Relaxed structures from a DFT study of Cd on Ga's site at the Ga core of the 30° Shockley partial in GaAs (F-43m)

They can include metastable forms and reference structures, such as a clean host or a free molecule. Learned potentials proposed many of the starting structures, and made any amorphous part.

The defect in the dipole's cell (As288CdGa287, charge -1), relaxed in r2SCAN:
576
Lattice="21.4436 -19.6645 0.9696 20.3312 19.6645 -0.8532 0 0 16.0337" pbc="T T T"
As 12.492 9.396 -0.359
Ga 28.725 10.243 -0.284
As 17.192 6.126 -0.187
Ga 26.452 6.954 -0.19
As 19.488 9.395 -0.166
As 26.427 9.4 -0.202
Ga 14.825 10.204 -0.237
Ga 21.804 10.213 -0.155
As 14.853 12.666 -0.212
As 21.909 2.852 -0.065
Ga 17.247 3.671 -0.121
Ga 24.207 3.675 -0.081
As 24.15 6.126 -0.144
Ga 19.509 6.94 -0.15
As 21.811 12.667 -0.124
Ga 17.184 13.483 -0.139
Ga 24.124 13.492 -0.146
As 17.245 15.939 -0.061
As 24.157 15.944 -0.074
Ga 15.156 0.391 0.039
Ga 19.578 16.775 -0.026
As 12.893 -0.437 0.065
Ga 22.031 0.401 0.051
Ga 12.951 -2.89 0.263
Ga 26.834 -2.876 0.26
As 29.284 -6.953 0.411
As 31.625 -3.609 0.423
Ga 10.729 -6.249 0.469
Ga 31.613 -6.092 0.508
As 10.715 -3.844 0.471
As 8.397 -6.993 0.602
Ga 6.13 -2.871 0.737
Ga 33.986 -2.81 0.839
As 6.213 -0.409 0.926
Ga 3.957 0.42 0.967
As 41.196 -0.425 1.093
Ga 38.92 0.416 1.14
As 34.136 -0.355 1.206
As 4.227 2.874 1.206
Ga 6.596 3.662 1.286
As 6.641 6.129 1.377
Ga 34.486 3.752 1.486
As 34.528 6.191 1.528
Ga 8.986 6.916 1.551
Ga 11.326 10.24 1.619
As 11.414 2.791 1.674
As 32.179 3.014 1.677
As 13.685 6.117 1.718
Ga 29.888 7.044 1.701
As 29.885 9.469 1.71
Ga 13.727 3.654 1.788
As 27.614 6.147 1.809
Ga 16.01 6.934 1.802
As 15.999 9.393 1.779
As 22.96 9.392 1.846
Ga 18.323 10.209 1.835
Ga 25.269 10.214 1.812
As 25.265 12.66 1.842
As 9.512 -0.612 1.944
As 18.432 2.854 1.907
As 25.372 2.859 1.931
Ga 20.738 3.671 1.926
Ga 27.665 3.693 1.873
As 20.678 6.124 1.864
Ga 22.987 6.941 1.86
As 18.34 12.666 1.866
Ga 20.662 13.488 1.89
As 30.018 -0.411 2.009
Ga 11.701 0.357 2.047
As 20.712 15.943 1.967
Ga 23.032 16.779 1.955
As 16.291 -0.418 2.08
As 23.186 -0.424 2.077
Ga 18.579 0.404 2.055
Ga 25.467 0.406 2.065
As 18.727 -16.786 2.192
Ga 21.044 -15.957 2.168
As 21.108 -13.502 2.247
As 21.034 -3.689 2.193
Ga 16.4 -2.868 2.203
Ga 23.341 -2.876 2.204
Ga 16.5 -12.662 2.302
Ga 23.431 -12.687 2.263
As 16.502 -10.215 2.328
As 23.449 -10.23 2.29
Ga 18.812 -9.403 2.287
Ga 25.774 -9.422 2.339
As 18.786 -6.953 2.27
As 25.761 -6.963 2.313
Ga 14.156 -6.144 2.336
Ga 21.095 -6.141 2.259
As 14.11 -3.697 2.274
As 28.039 -3.688 2.301
Ga 30.355 -2.83 2.344
Ga 28.085 -6.147 2.386
Ga 32.152 0.666 2.353
As 30.448 -10.269 2.485
Ga 11.879 -9.426 2.458
As 11.867 -6.996 2.477
As 32.789 -6.945 2.543
Ga 9.553 -2.963 2.459
Ga 7.239 -6.184 2.627
Ga 35.13 -6.156 2.745
As 7.251 -3.751 2.694
As 35.185 -3.694 2.818
Ga 37.543 -2.892 2.919
Ga 7.533 0.383 2.926
As 2.826 -0.421 2.962
Ga 0.554 0.419 3.012
As 37.775 -0.436 3.12
Ga 35.497 0.376 3.177
As 7.788 2.829 3.296
As 35.617 2.859 3.436
Ga 10.165 3.581 3.602
As 10.162 6.07 3.587
Ga 33.379 7.005 3.551
As 12.494 9.399 3.649
Ga 31.078 3.863 3.697
As 31.049 6.275 3.687
Ga 12.489 6.921 3.695
Ga 28.729 10.252 3.734
As 14.93 2.845 3.834
As 17.189 6.122 3.822
Ga 26.454 6.96 3.816
As 19.488 9.394 3.843
As 26.429 9.408 3.809
Ga 14.825 10.211 3.768
As 14.849 12.675 3.789
As 21.912 2.855 3.945
As 28.84 2.87 3.862
Ga 17.244 3.666 3.89
Ga 24.21 3.678 3.926
As 24.153 6.13 3.867
Ga 19.506 6.939 3.859
Ga 21.804 10.214 3.853
As 21.815 12.668 3.885
Ga 17.181 13.484 3.871
Ga 24.13 13.494 3.863
As 24.171 15.947 3.934
Ga 28.911 0.393 4.034
As 17.238 15.941 3.952
Ga 19.571 16.775 3.985
As 12.805 -0.44 4.111
As 19.753 -0.417 4.072
As 26.63 -0.421 4.088
Ga 15.093 0.395 4.061
Ga 22.042 0.404 4.07
As 22.188 -16.783 4.162
Ga 17.582 -15.957 4.213
Ga 24.524 -15.959 4.183
As 17.57 -3.688 4.21
As 24.526 -3.694 4.229
Ga 19.869 -2.868 4.187
As 17.642 -13.501 4.287
As 24.589 -13.501 4.268
Ga 19.956 -12.681 4.258
Ga 26.925 -12.697 4.338
As 19.968 -10.226 4.287
Ga 15.348 -9.4 4.342
Ga 22.285 -9.412 4.29
As 15.324 -6.955 4.33
As 22.265 -6.957 4.272
Ga 17.627 -6.137 4.274
Ga 24.584 -6.148 4.301
Ga 12.941 -2.887 4.276
Ga 26.839 -2.868 4.269
As 13.048 -10.229 4.433
As 26.951 -10.231 4.356
As 29.295 -6.941 4.414
As 31.653 -3.588 4.412
Ga 29.286 -9.419 4.463
Ga 10.696 -6.161 4.483
Ga 31.623 -6.077 4.506
As 10.661 -3.72 4.488
As 8.39 -6.978 4.617
Ga 6.159 -2.894 4.741
Ga 34.038 -2.856 4.827
As 6.311 -0.432 4.894
Ga 32.256 0.659 4.853
Ga 4.031 0.413 4.958
As 41.168 -0.424 5.112
As 34.382 -0.433 5.21
Ga 38.891 0.418 5.159
As 4.241 2.873 5.209
Ga 6.603 3.669 5.288
As 6.645 6.134 5.379
Ga 34.517 3.768 5.457
As 34.541 6.202 5.529
As 32.236 2.984 5.639
Ga 8.989 6.916 5.558
Ga 11.326 10.243 5.625
As 11.393 2.794 5.682
As 13.679 6.111 5.728
Ga 29.898 7.024 5.713
As 29.889 9.454 5.722
Ga 13.718 3.644 5.802
Ga 27.667 3.695 5.844
As 27.616 6.148 5.814
Ga 16.006 6.931 5.809
As 15.998 9.391 5.784
Ga 18.322 10.208 5.843
Ga 25.266 10.213 5.822
As 18.433 2.856 5.916
As 25.378 2.86 5.938
Ga 20.738 3.673 5.934
As 20.677 6.126 5.873
Ga 22.985 6.943 5.867
As 22.958 9.394 5.856
As 18.341 12.665 5.873
As 25.262 12.658 5.855
Ga 20.663 13.488 5.896
As 30.262 -0.344 6.001
As 20.715 15.943 5.971
Ga 23.036 16.782 5.959
As 16.299 -0.421 6.064
As 23.21 -0.419 6.094
Ga 11.587 0.36 6.088
Ga 18.581 0.405 6.051
Ga 25.502 0.408 6.079
As 18.725 -16.784 6.198
Ga 21.045 -15.955 6.177
As 21.042 -3.684 6.205
Ga 16.4 -2.871 6.203
Ga 23.351 -2.871 6.214
As 21.108 -13.499 6.255
Ga 16.513 -12.655 6.305
Ga 23.432 -12.68 6.271
As 16.508 -10.21 6.337
As 23.454 -10.222 6.298
Ga 18.817 -9.399 6.296
Ga 25.781 -9.412 6.348
As 25.776 -6.95 6.32
As 18.791 -6.949 6.281
Ga 14.158 -6.149 6.337
Ga 21.101 -6.137 6.269
As 14.112 -3.702 6.275
As 28.074 -3.663 6.3
Ga 30.395 -2.788 6.33
Ga 11.88 -9.432 6.444
As 11.868 -7.002 6.449
Ga 28.104 -6.128 6.39
As 30.449 -10.266 6.492
As 32.789 -6.941 6.547
Ga 7.234 -6.184 6.645
Ga 9.536 -2.966 6.556
As 7.237 -3.753 6.725
Ga 35.133 -6.169 6.759
As 35.188 -3.707 6.838
Ga 37.541 -2.889 6.937
As 2.849 -0.418 6.942
As 9.571 -0.602 7.019
Ga 0.574 0.42 6.999
Ga 7.396 0.397 6.958
As 37.756 -0.428 7.161
Ga 35.496 0.455 7.205
As 7.763 2.832 7.305
As 35.624 2.906 7.441
Ga 10.154 3.572 7.619
As 10.156 6.064 7.599
Ga 33.383 7.006 7.552
Ga 31.078 3.768 7.655
As 31.074 6.207 7.683
Ga 12.484 6.919 7.703
As 12.491 9.398 7.656
Ga 28.723 10.246 7.737
As 14.937 2.842 7.842
As 17.19 6.128 7.831
Ga 26.451 6.952 7.822
As 26.427 9.399 7.816
Ga 14.826 10.2 7.776
As 14.855 12.662 7.797
As 28.822 2.895 7.866
Ga 17.245 3.673 7.896
Ga 24.21 3.679 7.93
As 24.149 6.129 7.874
Ga 19.506 6.942 7.868
As 19.486 9.396 7.853
Ga 21.802 10.215 7.863
As 21.809 12.669 7.895
Ga 17.184 13.481 7.879
Ga 24.123 13.493 7.873
As 24.156 15.945 7.946
Ga 29.025 0.455 7.975
As 21.911 2.854 7.951
As 17.247 15.94 7.96
Ga 19.581 16.774 7.992
As 12.889 -0.438 8.083
As 19.739 -0.416 8.078
As 26.729 -0.41 8.079
Ga 15.15 0.391 8.057
Ga 22.032 0.402 8.072
As 22.192 -16.783 8.168
Ga 24.529 -15.96 8.188
Ga 17.604 -15.946 8.224
As 17.563 -3.685 8.218
As 24.549 -3.681 8.236
Ga 19.864 -2.867 8.193
As 17.648 -13.492 8.296
As 24.591 -13.501 8.272
Ga 19.962 -12.675 8.268
Ga 26.928 -12.701 8.346
As 19.974 -10.22 8.296
Ga 15.344 -9.401 8.35
Ga 22.292 -9.406 8.299
As 15.317 -6.956 8.339
As 22.276 -6.95 8.279
Ga 17.621 -6.135 8.282
Ga 24.596 -6.138 8.308
Ga 12.95 -2.89 8.28
Ga 26.871 -2.864 8.272
As 13.037 -10.221 8.439
As 26.952 -10.233 8.364
As 29.292 -6.942 8.423
As 31.635 -3.602 8.42
Ga 29.284 -9.421 8.47
Ga 10.728 -6.248 8.486
Ga 31.622 -6.093 8.518
As 10.714 -3.844 8.489
As 8.396 -6.99 8.622
Ga 6.129 -2.868 8.757
Ga 33.999 -2.891 8.832
As 6.213 -0.407 8.946
Ga 3.956 0.421 8.988
As 41.209 -0.426 9.112
As 34.289 -0.425 9.167
Ga 38.94 0.422 9.158
As 4.226 2.875 9.224
Ga 6.595 3.662 9.303
As 6.64 6.129 9.393
Ga 34.549 3.779 9.484
As 34.538 6.21 9.539
Ga 32.224 0.67 9.634
Ga 8.985 6.915 9.567
Ga 11.324 10.239 9.635
As 11.413 2.792 9.691
As 32.226 3.052 9.697
As 13.683 6.119 9.734
Ga 29.903 7.016 9.697
As 29.892 9.448 9.716
Ga 13.725 3.655 9.805
As 27.619 6.147 9.82
Ga 16.008 6.936 9.819
As 15.997 9.396 9.798
Ga 25.268 10.213 9.828
As 18.43 2.855 9.923
As 25.375 2.858 9.94
Ga 20.736 3.673 9.94
Ga 27.661 3.696 9.878
As 20.676 6.125 9.881
Ga 22.985 6.943 9.876
As 22.959 9.394 9.863
Ga 18.321 10.21 9.853
As 18.337 12.668 9.886
As 25.265 12.659 9.859
Ga 20.659 13.489 9.909
As 9.512 -0.611 9.962
As 20.709 15.944 9.988
Ga 23.03 16.779 9.974
As 16.287 -0.418 10.095
As 23.222 -0.419 10.077
As 30.139 -0.404 10.094
Ga 11.7 0.357 10.065
Ga 18.574 0.405 10.069
Ga 25.518 0.407 10.054
As 18.734 -16.78 10.211
Ga 21.052 -15.953 10.186
As 21.044 -3.684 10.207
Ga 16.399 -2.869 10.218
Ga 23.353 -2.871 10.215
As 21.112 -13.497 10.263
Ga 16.516 -12.654 10.317
Ga 23.436 -12.682 10.279
As 16.507 -10.21 10.343
As 23.455 -10.224 10.306
Ga 18.818 -9.399 10.302
As 25.774 -6.953 10.329
As 18.791 -6.949 10.285
Ga 21.102 -6.136 10.273
As 14.109 -3.699 10.29
As 28.073 -3.671 10.32
Ga 25.781 -9.414 10.356
Ga 14.156 -6.147 10.351
Ga 28.102 -6.138 10.405
Ga 30.415 -2.862 10.387
As 30.446 -10.269 10.5
Ga 11.88 -9.432 10.469
As 11.867 -7.002 10.491
Ga 9.553 -2.962 10.476
As 32.785 -6.946 10.561
Ga 7.238 -6.182 10.645
As 7.251 -3.75 10.712
Ga 35.132 -6.179 10.759
As 35.187 -3.721 10.831
Ga 37.536 -2.89 10.935
Ga 7.533 0.383 10.944
As 2.823 -0.421 10.983
Ga 0.549 0.419 11.038
As 37.759 -0.425 11.12
Ga 35.503 0.456 11.206
As 7.787 2.829 11.313
As 35.617 2.909 11.472
Ga 10.165 3.582 11.619
As 10.161 6.071 11.604
Ga 33.385 7.002 11.572
Ga 31.041 3.831 11.744
As 31.057 6.25 11.687
Ga 12.488 6.921 11.712
As 12.492 9.399 11.666
Ga 28.734 10.241 11.741
As 17.188 6.124 11.84
Ga 26.456 6.959 11.83
As 26.431 9.406 11.822
Ga 14.823 10.213 11.789
As 14.843 12.678 11.816
As 14.93 2.845 11.851
As 28.809 2.882 11.89
Ga 17.244 3.668 11.906
Ga 24.209 3.677 11.938
As 24.154 6.129 11.879
Ga 19.506 6.939 11.877
As 19.487 9.394 11.86
Ga 21.803 10.214 11.871
As 21.814 12.668 11.902
Ga 17.175 13.489 11.889
Ga 24.129 13.493 11.879
As 21.912 2.854 11.955
As 17.227 15.948 11.974
As 24.171 15.946 11.952
Ga 19.562 16.777 12.004
As 12.806 -0.442 12.127
As 19.758 -0.417 12.076
As 26.653 -0.425 12.086
Ga 15.094 0.395 12.077
Ga 22.048 0.403 12.065
Ga 28.927 0.432 12.092
As 22.186 -16.783 12.183
Ga 24.523 -15.96 12.202
Ga 17.598 -15.946 12.236
As 17.571 -3.687 12.224
As 24.531 -3.692 12.243
Ga 19.87 -2.868 12.198
As 17.647 -13.491 12.308
As 24.587 -13.503 12.285
Ga 19.961 -12.677 12.276
As 19.97 -10.222 12.304
Ga 22.287 -9.41 12.306
As 15.324 -6.956 12.345
As 22.267 -6.955 12.287
Ga 17.627 -6.136 12.289
Ga 24.586 -6.149 12.316
Ga 12.941 -2.889 12.292
Ga 26.85 -2.878 12.288
Ga 26.924 -12.7 12.355
As 13.047 -10.231 12.447
As 26.949 -10.235 12.373
Ga 15.349 -9.4 12.358
As 29.29 -6.95 12.437
Ga 29.283 -9.426 12.48
Ga 10.697 -6.166 12.497
Ga 31.62 -6.093 12.535
As 10.662 -3.724 12.503
As 31.654 -3.606 12.466
As 8.392 -6.986 12.628
Ga 6.159 -2.893 12.758
Ga 34.052 -2.892 12.846
As 6.31 -0.432 12.912
Ga 4.03 0.413 12.977
As 34.423 -0.487 13.149
As 41.143 -0.421 13.131
Ga 38.855 0.415 13.188
As 4.241 2.872 13.227
Ga 6.602 3.667 13.305
As 6.643 6.132 13.397
Ga 34.518 3.817 13.513
As 34.554 6.24 13.558
Ga 8.988 6.914 13.576
Ga 11.324 10.238 13.646
Cd 32.22 0.609 13.696
As 11.394 2.794 13.698
As 32.219 3.141 13.71
As 13.679 6.112 13.745
Ga 29.902 7.014 13.727
As 29.891 9.447 13.73
Ga 13.72 3.645 13.819
As 27.614 6.151 13.83
Ga 16.005 6.932 13.827
As 15.997 9.393 13.803
Ga 25.268 10.211 13.837
As 18.434 2.855 13.93
Ga 20.74 3.671 13.948
Ga 27.647 3.703 13.894
As 20.679 6.124 13.888
Ga 22.988 6.941 13.884
As 22.96 9.391 13.871
Ga 18.321 10.209 13.86
As 18.339 12.666 13.888
As 25.263 12.656 13.87
Ga 20.661 13.489 13.913
As 25.364 2.856 13.951
As 20.713 15.944 13.987
Ga 23.034 16.782 13.974
As 29.994 -0.474 14.125
As 16.304 -0.421 14.078
As 23.194 -0.423 14.092
Ga 11.591 0.361 14.104
Ga 18.587 0.404 14.062
Ga 25.48 0.403 14.075
As 18.716 -16.788 14.225
Ga 21.038 -15.96 14.198
As 21.038 -3.685 14.218
Ga 16.402 -2.871 14.219
Ga 23.346 -2.874 14.226
As 21.102 -13.504 14.274
Ga 23.425 -12.689 14.289
Ga 16.524 -12.636 14.329
As 23.443 -10.234 14.316
Ga 18.821 -9.392 14.313
As 25.752 -6.976 14.339
As 18.791 -6.945 14.297
Ga 21.1 -6.136 14.284
As 14.113 -3.703 14.291
As 28.026 -3.72 14.33
As 16.513 -10.196 14.356
Ga 25.768 -9.432 14.366
Ga 28.074 -6.17 14.415
Ga 14.159 -6.149 14.354
Ga 30.341 -2.879 14.389
As 30.447 -10.27 14.511
Ga 11.88 -9.435 14.463
As 11.869 -7.004 14.465
As 32.784 -6.949 14.575
Ga 9.538 -2.97 14.57
Ga 7.236 -6.189 14.657
As 7.239 -3.757 14.739
Ga 35.124 -6.164 14.79
As 35.168 -3.704 14.886
Ga 37.52 -2.885 14.96
As 9.573 -0.605 15.027
As 2.841 -0.418 14.957
Ga 0.563 0.418 15.015
Ga 7.397 0.396 14.975
As 37.702 -0.423 15.192
Ga 35.413 0.43 15.257
As 7.765 2.832 15.322
As 35.598 2.893 15.475
Ga 10.155 3.572 15.636
As 10.156 6.064 15.616
Ga 33.371 7.012 15.586
Ga 31.048 3.818 15.733
As 31.049 6.247 15.728
Ga 12.484 6.918 15.721
As 14.939 2.842 15.859
As 28.802 2.885 15.889
Ga 28.864 0.431 16.049
As 19.738 -0.417 16.093
As 26.604 -0.426 16.111
As 22.19 -16.786 16.186
Ga 17.578 -15.955 16.247
Ga 24.527 -15.963 16.205
As 17.563 -3.685 16.235
Ga 19.863 -2.868 16.209
As 17.64 -13.498 16.318
As 24.588 -13.505 16.29
Ga 19.954 -12.682 16.287
As 19.967 -10.227 16.314
Ga 22.283 -9.415 16.317
As 22.263 -6.96 16.297
Ga 24.58 -6.152 16.327
Ga 17.621 -6.135 16.3
As 24.521 -3.697 16.254
Ga 26.926 -12.706 16.364
As 26.947 -10.24 16.382
Ga 15.342 -9.398 16.37
As 15.317 -6.953 16.357
As 13.035 -10.215 16.462
Ga 29.281 -9.427 16.49
